NbMoO4 (#13) / r²SCAN+U with independent particles and r²SCAN+U's gap, at long wavelengths / independent-particle birefringence Δn in the long-wavelength limit 0.080 / long-wavelength refractive index (IPA) 2.48
CdZnTe2 (#122) / r²SCAN+rVV10 with independent particles and HSE06's gap, at long wavelengths / independent-particle birefringence Δn in the long-wavelength limit 0.019 / long-wavelength refractive index (IPA) 2.71